Relaxed structures from a DFT study of Co substituting for Al at the coincidence interface of Al-terminated θ-CuAl2(001) with N-terminated WC-type TaN(0001)

They can include metastable forms and reference structures, such as a clean host or a free molecule. Learned potentials proposed many of the starting structures, and made any amorphous part.

A periodic cell (Al69CoCu35N60Ta45), relaxed in r2SCAN with the first 48 atoms held:
210
Lattice="6.0007 6.0007 0 -12.0015 6.0007 0 1.5852 -1.3009 23.6396" pbc="T T T"
Al -7.888 7.92 0.048
Al -6.101 5.564 0.121
Cu -2.649 1.955 0.207
Cu -4.348 3.861 0.344
Cu -5.014 10.534 0.313
Cu 1.982 3.506 0.373
Ta 2.414 3.296 19.545
Ta -8.792 6.501 19.523
Ta 0.441 1.294 19.583
Ta -2.379 2.1 19.61
Ta -5.167 2.895 19.628
Ta -8.007 3.704 19.608
Ta -0.363 4.107 19.622
Ta 4.445 5.267 19.611
Ta -6.003 5.741 19.588
Ta 1.62 6.073 19.624
Ta -3.972 7.672 19.572
Ta -6.811 8.509 19.629
Ta -4.737 10.483 19.587
Ta -3.17 4.881 19.679
Ta -1.151 6.881 19.659
N 3.539 2.09 20.931
N -4.884 4.519 20.934
N -5.588 7.357 20.91
N 1.65 0.088 20.95
N -1.157 0.886 21.026
N -3.944 1.644 20.988
N 0.851 2.896 20.973
N -1.916 3.66 20.967
N 5.71 4.121 21.015
N 2.834 4.846 21.013
N -7.643 5.353 20.952
N 0.045 5.705 20.963
N -2.757 6.54 20.968
N -3.585 9.213 20.992
N -0.752 8.518 21.182
Al 0.135 -0.305 21.998
Al -0.708 2.571 22.012
Al -6.489 4.3 21.966
Al 3.184 6.413 22.008
Al -2.411 8.03 22.04
Al -5.239 8.851 21.987
Al 2.431 3.262 22.124
Cu -4.394 6.072 22.137
Al -8.789 6.513 22.086
Al 0.871 7.958 22.419
Cu -2.256 4.601 22.759
Al 0.235 5.35 22.809
Cu -0.268 2.594 0.23
Cu 0.57 7.698 0.6
Cu 4.339 4.381 0.689
Cu -1.961 4.667 0.669
Cu -8.53 5.156 0.705
Cu -5.395 7.971 0.739
Al -10.383 6.827 1.017
Al 2.271 5.905 1.357
Al -3.911 6.023 1.706
Al -3.276 8.914 1.656
Al -1.084 0.695 1.777
Al -1.302 6.905 2.038
Al -5.98 3.759 2.221
Al 0.152 4.209 2.171
Al -3.131 2.709 2.326
Al -7.203 6.716 2.307
Al -8.953 8.709 2.422
Al -5.977 9.87 2.424
Cu 0.78 1.848 3.091
Cu -8.128 4.592 3.125
Cu -2.145 4.814 3.126
Cu 0.823 7.538 3.138
Cu 3.881 4.838 3.151
Cu -5.105 7.67 3.175
Al -9.275 6.689 4.305
Al -1.201 2.684 4.373
Al 2.868 6.724 4.41
Al -3.122 6.764 4.405
Al -4.175 9.753 4.415
Al -4.279 3.762 4.451
Al -6.113 5.623 4.489
Al 5.865 5.737 4.455
Al -7.278 8.595 4.504
Al -1.209 8.632 4.462
Al 1.709 3.762 4.594
Al -0.136 5.665 4.557
Cu -8.212 4.737 5.529
Cu -2.201 4.723 5.529
Cu 3.816 4.693 5.587
Cu -5.158 7.733 5.558
Cu 0.76 1.682 5.689
Cu 0.818 7.668 5.658
Al -3.092 2.686 6.545
Al -10.226 5.72 6.719
Al -4.244 5.654 6.704
Al -6.257 9.732 6.726
Al -0.216 3.635 6.825
Al -6.22 3.753 6.763
Al -1.283 6.713 6.816
Al -7.221 6.807 6.764
Al -3.154 8.728 6.797
Al -1.278 0.594 6.884
Al 2.797 2.711 6.873
Al 1.905 5.521 6.872
Cu -2.172 4.642 8.021
Cu -8.262 4.779 7.962
Cu -5.164 7.805 7.991
Al 0.921 7.66 8.2
Cu -4.404 3.933 8.69
Al 0.458 1.496 8.786
Al -2.322 2.116 8.959
Al -8.886 6.856 9.037
Cu -7.155 8.747 9.049
Al -5.264 10.598 8.963
Al -6.151 5.714 9.065
Al -3.354 6.533 9.07
Cu -0.843 9.142 9.201
Cu 2.3 3.27 9.269
Cu -0.236 3.919 9.324
Cu 1.924 5.808 9.326
Cu -0.894 6.5 9.323
Cu -3.393 9.041 9.336
Co 4.669 5.872 9.353
Al 4.024 3.828 11.091
Al -9.169 4.889 11.161
Al -7.195 6.941 11.22
Al 0.541 7.228 11.23
Al -2.23 7.984 11.194
Al -5.154 8.91 11.198
Al 2.064 1.746 11.287
Al -0.827 2.57 11.309
Al -6.303 4.097 11.326
Al 1.242 4.482 11.27
Al -1.528 5.209 11.276
Al 5.951 5.742 11.293
Al -4.384 6.029 11.35
Al 3.222 6.503 11.285
N -7.591 5.288 12.293
N -10.384 6.098 12.279
N -2.744 6.48 12.345
N -5.564 7.323 12.274
N -8.351 8.106 12.331
N -0.738 8.466 12.335
N -3.559 9.296 12.346
N -6.366 10.091 12.309
N -1.168 0.936 12.378
N 0.844 2.881 12.358
N -1.913 3.716 12.412
N -4.822 4.544 12.405
N 2.853 4.876 12.373
N 0.053 5.675 12.388
N 2.031 7.624 12.38
Ta 0.43 1.3 13.814
Ta -2.387 2.115 13.784
Ta -5.147 2.891 13.772
Ta 2.448 3.291 13.808
Ta -7.971 3.689 13.79
Ta -0.357 4.095 13.836
Ta -3.169 4.879 13.784
Ta 4.434 5.299 13.811
Ta -5.982 5.706 13.801
Ta 1.64 6.085 13.826
Ta -8.774 6.49 13.78
Ta -1.158 6.888 13.82
Ta -3.961 7.702 13.792
Ta -6.766 8.504 13.782
Ta -4.767 10.496 13.782
N 1.627 0.092 15.225
N -1.176 0.903 15.245
N -3.972 1.7 15.243
N 3.636 2.094 15.222
N 0.833 2.892 15.249
N -1.976 3.7 15.249
N 5.634 4.096 15.228
N -4.774 4.498 15.233
N 2.84 4.896 15.248
N -7.578 5.29 15.227
N -2.771 6.492 15.244
N -5.569 7.304 15.23
N -0.765 8.497 15.241
N -3.569 9.296 15.227
N 0.027 5.703 15.268
Ta 0.427 1.292 16.692
Ta -2.372 2.096 16.706
Ta -5.171 2.895 16.707
Ta 2.433 3.294 16.687
Ta -7.964 3.687 16.695
Ta -0.373 4.096 16.716
Ta -3.171 4.893 16.717
Ta 4.436 5.295 16.702
Ta -5.968 5.693 16.692
Ta 1.632 6.098 16.715
Ta -8.77 6.489 16.67
Ta -1.168 6.894 16.721
Ta -3.966 7.687 16.692
Ta -6.767 8.495 16.689
Ta -4.768 10.489 16.686
N 1.618 0.094 18.101
N -1.175 0.893 18.125
N -3.977 1.702 18.146
N 3.626 2.1 18.097
N 0.822 2.892 18.113
N 5.631 4.094 18.127
N -4.776 4.498 18.15
N 2.837 4.9 18.126
N -7.578 5.294 18.109
N -5.588 7.308 18.111
N -0.771 8.5 18.147
N -3.569 9.291 18.115
N -1.981 3.699 18.153
N 0.026 5.702 18.15
N -2.764 6.479 18.151

A periodic cell (Al69CoCu35N60Ta45, net moment 0.9 μB), relaxed in r2SCAN with the first 48 atoms held:
210
Lattice="6.0007 6.0007 0 -12.0015 6.0007 0 1.5852 -1.3009 23.6396" pbc="T T T"
Al -7.888 7.92 0.048
Al -6.101 5.564 0.121
Cu -2.649 1.955 0.207
Cu -4.348 3.861 0.344
Cu -5.014 10.534 0.313
Cu 1.982 3.506 0.373
Ta 2.414 3.296 19.545
Ta -8.792 6.501 19.523
Ta 0.441 1.294 19.583
Ta -2.379 2.1 19.61
Ta -5.167 2.895 19.628
Ta -8.007 3.704 19.608
Ta -0.363 4.107 19.622
Ta 4.445 5.267 19.611
Ta -6.003 5.741 19.588
Ta 1.62 6.073 19.624
Ta -3.972 7.672 19.572
Ta -6.811 8.509 19.629
Ta -4.737 10.483 19.587
Ta -3.17 4.881 19.679
Ta -1.151 6.881 19.659
N 3.539 2.09 20.931
N -4.884 4.519 20.934
N -5.588 7.357 20.91
N 1.65 0.088 20.95
N -1.157 0.886 21.026
N -3.944 1.644 20.988
N 0.851 2.896 20.973
N -1.916 3.66 20.967
N 5.71 4.121 21.015
N 2.834 4.846 21.013
N -7.643 5.353 20.952
N 0.045 5.705 20.963
N -2.757 6.54 20.968
N -3.585 9.213 20.992
N -0.752 8.518 21.182
Al 0.135 -0.305 21.998
Al -0.708 2.571 22.012
Al -6.489 4.3 21.966
Al 3.184 6.413 22.008
Al -2.411 8.03 22.04
Al -5.239 8.851 21.987
Al 2.431 3.262 22.124
Cu -4.394 6.072 22.137
Al -8.789 6.513 22.086
Al 0.871 7.958 22.419
Cu -2.256 4.601 22.759
Al 0.235 5.35 22.809
Cu -0.269 2.606 0.241
Cu 0.586 7.701 0.616
Cu 4.342 4.393 0.696
Cu -1.968 4.692 0.673
Cu -8.518 5.178 0.711
Cu -5.378 7.981 0.741
Al -10.369 6.834 1.013
Al 2.295 5.926 1.398
Al -3.904 6.043 1.717
Al -3.266 8.951 1.667
Al -1.069 0.716 1.78
Al 0.147 4.283 2.137
Al -1.288 6.961 2.07
Al -3.085 2.766 2.328
Al -5.902 3.823 2.275
Al -7.143 6.738 2.311
Al -8.884 8.746 2.411
Al -5.968 9.886 2.426
Cu 0.813 1.945 3.028
Cu -8.08 4.624 3.132
Cu -2.109 4.867 3.151
Cu 3.913 4.875 3.188
Cu 0.864 7.604 3.163
Cu -5.066 7.714 3.197
Al -9.227 6.726 4.257
Al -1.17 2.757 4.379
Al 5.921 5.807 4.404
Al -3.07 6.825 4.428
Al 2.92 6.805 4.427
Al -4.138 9.817 4.408
Al -4.193 3.785 4.52
Al -6.049 5.665 4.511
Al -1.153 8.678 4.498
Al 1.796 3.881 4.551
Al -0.091 5.738 4.569
Al -7.259 8.67 4.552
Cu -8.173 4.803 5.535
Cu 0.854 1.785 5.575
Cu -2.142 4.788 5.569
Cu -5.122 7.803 5.574
Cu 3.886 4.792 5.656
Cu 0.886 7.747 5.71
Al -1.191 0.858 6.72
Al -4.19 5.719 6.717
Al -10.209 5.838 6.709
Al -3.033 2.8 6.753
Al -0.159 3.681 6.823
Al -6.165 3.815 6.792
Al 1.92 5.669 6.847
Al -7.195 6.868 6.769
Al -3.112 8.785 6.778
Al -6.183 9.818 6.787
Al 2.821 2.791 6.875
Al -1.171 6.78 6.855
Cu -8.251 4.824 7.964
Cu -5.099 7.846 8.001
Cu -2.087 4.723 8.064
Al 1.101 7.793 8.341
Co -2.128 1.791 8.842
Cu -4.332 4.095 8.768
Al 0.387 1.502 8.922
Al 4.188 5.253 8.883
Al -8.875 6.907 9.024
Al -4.972 10.643 8.968
Al -6.153 5.772 9.07
Al -3.316 6.541 9.1
Cu -7.043 8.771 9.143
Cu -6.756 3.205 9.19
Cu 2.377 3.289 9.285
Cu -0.161 3.975 9.3
Cu 1.765 5.776 9.32
Cu -0.848 6.59 9.331
Cu -3.248 9 9.316
Al -0.925 2.549 11.186
Al 4.003 3.705 11.237
Al -9.175 4.883 11.181
Al -1.526 5.208 11.246
Al 5.977 5.744 11.217
Al 3.166 6.611 11.19
Al -7.193 6.925 11.232
Al -2.237 7.986 11.222
Al -5.162 8.904 11.171
Al 1.987 1.711 11.277
Al -6.308 4.101 11.331
Al 1.228 4.468 11.293
Al 0.507 7.237 11.265
Al -4.385 6.018 11.354
N -1.185 0.897 12.304
N 2.846 4.881 12.346
N -7.598 5.285 12.298
N -10.38 6.083 12.309
N -2.75 6.476 12.349
N -5.565 7.319 12.281
N -8.371 8.086 12.33
N -0.747 8.47 12.346
N -3.568 9.289 12.339
N -6.368 10.097 12.297
N 0.823 2.873 12.353
N -1.92 3.712 12.387
N -4.831 4.541 12.413
N 0.04 5.673 12.391
N 2.008 7.63 12.385
Ta 0.415 1.293 13.793
Ta -2.393 2.107 13.76
Ta -5.154 2.889 13.778
Ta 2.432 3.286 13.806
Ta -0.368 4.083 13.821
Ta -3.173 4.873 13.779
Ta 4.423 5.298 13.791
Ta -5.987 5.703 13.806
Ta 1.635 6.08 13.82
Ta -8.781 6.487 13.787
Ta -1.165 6.882 13.825
Ta -3.968 7.698 13.793
Ta -6.77 8.499 13.786
Ta -1.978 9.686 13.795
Ta -4.776 10.494 13.781
N 1.619 0.089 15.222
N -1.184 0.897 15.23
N -3.976 1.695 15.238
N 3.629 2.092 15.224
N 0.824 2.886 15.24
N -1.981 3.694 15.239
N 5.627 4.095 15.226
N -4.777 4.496 15.234
N 2.833 4.893 15.242
N -7.583 5.288 15.231
N -2.776 6.487 15.245
N -5.574 7.302 15.232
N -0.77 8.494 15.244
N -3.575 9.293 15.229
N 0.022 5.696 15.264
Ta 0.421 1.289 16.685
Ta -2.376 2.092 16.698
Ta -5.173 2.892 16.708
Ta 2.427 3.293 16.684
Ta -7.968 3.685 16.696
Ta -0.377 4.092 16.71
Ta -3.174 4.89 16.715
Ta 4.43 5.294 16.695
Ta -5.972 5.691 16.694
Ta 1.628 6.095 16.711
Ta -8.775 6.488 16.671
Ta -1.171 6.891 16.721
Ta -3.969 7.685 16.693
Ta -6.771 8.494 16.69
Ta -4.773 10.488 16.685
N 1.614 0.094 18.1
N -1.177 0.891 18.122
N -3.978 1.7 18.144
N 3.623 2.1 18.097
N 0.82 2.89 18.111
N 5.628 4.094 18.126
N 2.835 4.898 18.123
N -7.58 5.293 18.11
N 0.024 5.7 18.149
N -5.59 7.308 18.111
N -0.772 8.499 18.148
N -3.571 9.29 18.115
N -1.983 3.696 18.15
N -4.778 4.497 18.15
N -2.766 6.477 18.151

A periodic cell (Al69CoCu35N60Ta45, net moment 1.1 μB), relaxed in r2SCAN with the first 48 atoms held:
210
Lattice="6.0007 6.0007 0 -12.0015 6.0007 0 1.5852 -1.3009 23.6396" pbc="T T T"
Al -7.888 7.92 0.048
Al -6.101 5.564 0.121
Cu -2.649 1.955 0.207
Cu -4.348 3.861 0.344
Cu -5.014 10.534 0.313
Cu 1.982 3.506 0.373
Ta 2.414 3.296 19.545
Ta -8.792 6.501 19.523
Ta 0.441 1.294 19.583
Ta -2.379 2.1 19.61
Ta -5.167 2.895 19.628
Ta -8.007 3.704 19.608
Ta -0.363 4.107 19.622
Ta 4.445 5.267 19.611
Ta -6.003 5.741 19.588
Ta 1.62 6.073 19.624
Ta -3.972 7.672 19.572
Ta -6.811 8.509 19.629
Ta -4.737 10.483 19.587
Ta -3.17 4.881 19.679
Ta -1.151 6.881 19.659
N 3.539 2.09 20.931
N -4.884 4.519 20.934
N -5.588 7.357 20.91
N 1.65 0.088 20.95
N -1.157 0.886 21.026
N -3.944 1.644 20.988
N 0.851 2.896 20.973
N -1.916 3.66 20.967
N 5.71 4.121 21.015
N 2.834 4.846 21.013
N -7.643 5.353 20.952
N 0.045 5.705 20.963
N -2.757 6.54 20.968
N -3.585 9.213 20.992
N -0.752 8.518 21.182
Al 0.135 -0.305 21.998
Al -0.708 2.571 22.012
Al -6.489 4.3 21.966
Al 3.184 6.413 22.008
Al -2.411 8.03 22.04
Al -5.239 8.851 21.987
Al 2.431 3.262 22.124
Cu -4.394 6.072 22.137
Al -8.789 6.513 22.086
Al 0.871 7.958 22.419
Cu -2.256 4.601 22.759
Al 0.235 5.35 22.809
Cu -0.269 2.605 0.235
Cu 0.581 7.699 0.605
Cu 4.339 4.394 0.693
Cu -1.967 4.689 0.667
Cu -8.52 5.166 0.704
Cu -5.385 7.981 0.739
Al -10.365 6.831 1.013
Al 2.297 5.921 1.389
Al -3.914 6.035 1.711
Al -3.27 8.938 1.666
Al -1.065 0.708 1.767
Al -1.295 6.948 2.046
Al 0.155 4.279 2.13
Al -5.961 3.794 2.226
Al -3.095 2.747 2.324
Al -7.168 6.742 2.303
Al -8.895 8.749 2.41
Al -5.973 9.882 2.42
Cu 0.809 1.928 3.03
Cu -8.106 4.627 3.124
Cu -2.125 4.859 3.129
Cu 0.847 7.594 3.145
Cu 3.917 4.869 3.189
Cu -5.083 7.703 3.185
Al -1.166 2.749 4.349
Al -9.237 6.729 4.262
Al 5.92 5.79 4.41
Al -3.094 6.819 4.404
Al 2.902 6.781 4.4
Al -4.149 9.8 4.397
Al -4.252 3.818 4.45
Al 1.794 3.864 4.548
Al -6.094 5.675 4.497
Al -0.101 5.715 4.548
Al -1.182 8.677 4.474
Al -7.266 8.666 4.55
Cu -8.196 4.799 5.53
Cu -2.164 4.778 5.53
Cu 0.832 1.77 5.582
Cu -5.14 7.792 5.565
Cu 3.891 4.793 5.665
Cu 0.848 7.732 5.664
Al -3.081 2.768 6.584
Al -4.213 5.71 6.688
Al -10.208 5.828 6.709
Al -1.186 0.847 6.75
Al -0.135 3.709 6.781
Al -6.206 3.82 6.76
Al 1.897 5.615 6.824
Al -7.2 6.849 6.776
Al -1.245 6.773 6.82
Al -3.136 8.784 6.763
Al -6.181 9.795 6.784
Al 2.827 2.753 6.853
Cu -2.105 4.689 8.003
Cu -8.266 4.806 7.975
Cu -5.098 7.816 7.994
Al 0.951 7.732 8.212
Cu -4.37 4.02 8.646
Al 0.479 1.469 8.915
Al 4.202 5.186 8.88
Al -2.297 2.194 9.012
Al -8.848 6.902 9.028
Al -4.944 10.6 8.955
Al -6.148 5.754 9.077
Al -3.341 6.475 9.098
Cu -6.761 3.2 9.193
Cu 2.361 3.3 9.238
Cu -7.021 8.746 9.166
Cu -0.173 3.926 9.268
Cu 1.787 5.799 9.292
Cu -0.874 6.537 9.334
Cu -3.231 8.939 9.3
Al 3.963 3.724 11.247
Co 1.228 4.461 11.193
Al -9.179 4.88 11.182
Al 5.979 5.748 11.215
Al -7.192 6.927 11.234
Al -2.22 7.963 11.219
Al -5.167 8.913 11.18
Al 1.974 1.754 11.284
Al -0.769 2.564 11.31
Al -6.305 4.09 11.338
Al -1.457 5.205 11.289
Al 3.159 6.493 11.29
Al 0.516 7.168 11.273
Al -4.377 6.021 11.368
N -1.182 0.9 12.316
N -7.596 5.285 12.292
N -10.376 6.083 12.302
N -5.565 7.32 12.279
N -8.376 8.092 12.32
N -0.747 8.472 12.349
N -3.569 9.29 12.332
N -6.365 10.1 12.293
N 0.826 2.829 12.414
N -1.902 3.71 12.388
N -4.827 4.538 12.411
N 2.891 4.885 12.393
N -2.753 6.479 12.36
N 2.01 7.618 12.38
N 0.003 5.717 12.455
Ta 0.421 1.28 13.814
Ta -2.392 2.109 13.767
Ta -5.151 2.888 13.778
Ta 2.429 3.291 13.8
Ta -0.354 4.089 13.823
Ta -3.169 4.871 13.783
Ta 4.436 5.296 13.808
Ta -5.986 5.703 13.806
Ta 1.632 6.072 13.817
Ta -8.78 6.488 13.784
Ta -1.171 6.891 13.838
Ta -3.969 7.7 13.795
Ta -6.769 8.5 13.784
Ta -1.978 9.689 13.794
Ta -4.772 10.492 13.782
N 1.625 0.086 15.229
N -1.183 0.898 15.246
N -3.976 1.693 15.242
N 3.629 2.094 15.225
N 0.826 2.884 15.248
N -1.977 3.695 15.245
N 5.631 4.092 15.232
N -4.777 4.496 15.235
N 2.837 4.893 15.246
N -7.581 5.289 15.232
N -5.573 7.302 15.233
N -3.573 9.293 15.231
N 0.021 5.7 15.271
N -2.779 6.488 15.253
N -0.769 8.499 15.25
Ta 0.423 1.288 16.691
Ta -2.375 2.093 16.7
Ta -5.172 2.892 16.709
Ta 2.429 3.293 16.684
Ta -7.966 3.685 16.697
Ta -0.376 4.093 16.713
Ta -3.173 4.889 16.716
Ta 4.432 5.293 16.7
Ta -5.971 5.691 16.694
Ta 1.629 6.095 16.712
Ta -8.773 6.489 16.671
Ta -1.171 6.892 16.725
Ta -3.969 7.684 16.694
Ta -6.771 8.493 16.69
Ta -4.771 10.487 16.687
N 1.616 0.093 18.102
N -1.177 0.891 18.126
N -3.978 1.7 18.146
N 3.624 2.1 18.098
N 0.821 2.89 18.113
N 5.629 4.093 18.129
N 2.835 4.898 18.126
N -7.579 5.294 18.111
N -5.59 7.308 18.112
N -0.772 8.5 18.15
N -3.57 9.29 18.117
N -1.982 3.697 18.152
N -4.778 4.497 18.151
N 0.025 5.7 18.151
N -2.766 6.477 18.154

A slab (Al69CoCu35N60Ta45), relaxed in r2SCAN with the first 48 atoms held:
210
Lattice="6.0007 6.0007 0 -12.0015 6.0007 0 0 0 35.67" pbc="T T F"
Ta 0.441 1.294 13.439
Ta 2.414 3.296 13.401
Ta -6.003 5.741 13.444
Ta -8.792 6.501 13.379
Ta -3.972 7.672 13.428
Ta -4.737 10.483 13.443
Ta -2.379 2.1 13.466
Ta -5.167 2.895 13.484
Ta -0.363 4.107 13.478
Ta -3.17 4.881 13.535
Ta 4.445 5.267 13.467
Ta 1.62 6.073 13.479
Ta -1.151 6.881 13.515
Ta -6.811 8.509 13.485
Ta -2.006 9.705 13.464
N 0.851 2.896 14.829
N -1.916 3.66 14.823
N -4.884 4.519 14.79
N -7.643 5.353 14.808
N 0.045 5.705 14.819
N -10.351 6.089 14.806
N -2.757 6.54 14.824
N -5.588 7.357 14.766
N 2.057 7.645 14.844
N -8.462 8.091 14.787
N -3.585 9.213 14.848
N -1.157 0.886 14.882
N 2.834 4.846 14.869
N -6.291 10.122 14.871
N -0.752 8.518 15.038
Al -6.489 4.3 15.822
Al -5.239 8.851 15.843
Al -0.708 2.571 15.868
Al 3.184 6.413 15.864
Al -8.789 6.513 15.942
Al -2.411 8.03 15.896
Al -5.866 11.696 15.854
Al 2.431 3.262 15.98
Cu -4.394 6.072 15.993
Al 0.871 7.958 16.275
Cu -2.256 4.601 16.615
Al 0.235 5.35 16.665
Al -6.303 6.619 17.544
Al -4.516 4.263 17.617
Cu -1.063 0.654 17.703
Cu -2.762 2.56 17.84
Cu -3.429 9.233 17.809
Cu -8.434 8.206 17.868
N -1.25 0.968 6.515
N 0.751 2.969 6.51
N -2.046 3.766 6.535
N -4.841 4.563 6.535
N 2.753 4.971 6.513
N -7.643 5.362 6.508
N -0.045 5.766 6.534
N -10.449 6.167 6.499
N -2.842 6.562 6.536
N -5.645 7.365 6.512
N 1.956 7.767 6.533
N -8.447 8.169 6.498
N -0.841 8.562 6.533
N -3.644 9.365 6.512
N -6.45 10.17 6.506
Ta 0.403 1.316 7.564
Ta -2.394 2.114 7.592
Ta -5.192 2.912 7.6
Ta 2.405 3.318 7.561
Ta -0.393 4.114 7.589
Ta -3.191 4.912 7.605
Ta 4.405 5.317 7.573
Ta -5.994 5.714 7.578
Ta 1.607 6.115 7.591
Ta -8.796 6.516 7.553
Ta -1.191 6.912 7.602
Ta -3.994 7.715 7.579
Ta -6.795 8.516 7.566
Ta -1.992 9.714 7.578
Ta -4.796 10.516 7.564
N -1.177 0.893 9.141
N 0.822 2.896 9.135
N 2.827 4.899 9.139
N -7.568 5.285 9.136
N -10.377 6.09 9.124
N -5.57 7.291 9.14
N -8.372 8.095 9.124
N -3.567 9.287 9.14
N -6.373 10.092 9.133
N -1.975 3.694 9.162
N -4.768 4.488 9.163
N 0.027 5.695 9.161
N -2.765 6.486 9.165
N 2.026 7.694 9.161
N -0.768 8.487 9.162
Ta 0.423 1.292 10.541
Ta 2.426 3.294 10.534
Ta -8.774 6.49 10.524
Ta -6.774 8.494 10.546
Ta -4.773 10.489 10.542
Ta -2.374 2.093 10.57
Ta -5.172 2.892 10.581
Ta -0.375 4.093 10.568
Ta -3.172 4.889 10.588
Ta 4.429 5.293 10.554
Ta -5.972 5.692 10.555
Ta 1.628 6.094 10.569
Ta -1.17 6.891 10.585
Ta -3.97 7.686 10.554
Ta -1.968 9.687 10.557
N -1.175 0.89 11.993
N 0.82 2.891 11.978
N -1.98 3.698 12.025
N -4.779 4.498 12.026
N 2.835 4.899 11.992
N -7.58 5.293 11.98
N 0.025 5.701 12.018
N -10.387 6.095 11.968
N -2.764 6.479 12.026
N -5.59 7.309 11.982
N 2.022 7.7 12.018
N -8.379 8.103 11.964
N -0.774 8.499 12.023
N -3.571 9.291 11.986
N -6.373 10.095 11.997
Cu -10.69 7.275 17.696
Cu 2.148 6.404 18.071
Cu -0.393 3.388 18.169
Cu -6.932 3.859 18.227
Cu -6.059 9.089 18.203
Cu -3.799 6.682 18.255
Al -8.799 5.528 18.535
Al 3.861 4.608 18.904
Al -2.343 4.735 19.228
Al -1.687 7.642 19.219
Al -5.504 11.436 19.348
Al 0.286 5.64 19.512
Al 1.725 2.903 19.602
Al -4.464 2.527 19.682
Al -1.487 1.493 19.795
Al -5.582 5.429 19.823
Al -7.327 7.434 19.917
Al -4.342 8.603 19.936
Cu -0.535 3.572 20.637
Cu 2.418 6.373 20.562
Cu -9.588 6.592 20.616
Cu -6.551 3.349 20.711
Cu -3.497 6.397 20.728
Cu -6.484 9.534 20.72
Al 4.463 5.501 21.731
Al 0.414 1.468 21.833
Al -7.607 5.429 21.848
Al -2.662 2.573 21.899
Al 1.483 4.458 21.918
Al -1.488 5.53 21.926
Al -4.461 10.447 21.934
Al -4.523 4.372 22.032
Al -5.626 7.359 22.028
Al 0.405 7.391 21.963
Al -8.643 8.54 22.041
Al -2.548 8.455 21.971
Cu -0.541 3.478 23.047
Cu -3.526 6.455 23.144
Cu 2.429 6.487 23.068
Cu -6.559 3.419 23.168
Cu -9.616 6.439 23.205
Cu -6.539 9.463 23.225
Al -5.893 11.698 23.942
Al -1.69 1.622 24.135
Al 3.357 4.473 24.071
Al -8.595 4.313 24.19
Al -2.601 4.377 24.211
Al 0.443 5.449 24.202
Al 1.473 2.52 24.32
Al -5.581 5.479 24.294
Al -7.565 7.419 24.321
Al -4.51 8.473 24.267
Al -4.554 2.442 24.372
Al -1.502 7.361 24.42
Cu -6.578 3.37 25.622
Cu -0.459 3.459 25.571
Cu -3.595 6.524 25.591
Al -9.92 6.086 25.704
Al -6.614 9.777 25.816
Al 2.574 6.414 25.984
Cu -5.782 7.35 26.242
Cu -2.785 2.78 26.304
Al -7.434 5.521 26.346
Al -0.718 0.869 26.376
Cu 2.637 4.019 26.368
Cu 0.352 5.671 26.633
Al -1.981 5.141 26.707
Al -3.587 9.438 26.774
Cu 1.314 2.05 26.88
Al -4.711 4.578 26.852
Cu -1.715 7.627 27.046
Cu -8.101 7.885 26.959
Cu 0.958 8.036 27.269
Co -5.351 11.144 27.469
Al -0.294 3.567 28.129
Al 4.32 4.977 28.149
Al -6.896 3.618 28.211
Al -3.805 6.807 28.18
Al -5.907 8.92 28.306
Al -9.311 6.099 28.381
Al -2.559 1.665 28.661
Al 1.75 5.559 28.686
Al -6.543 6.323 28.706
Al 2.548 2.938 28.876
Al -0.875 6.214 28.948
Al 0.197 1.017 28.977
Al -2.959 4.232 29.062
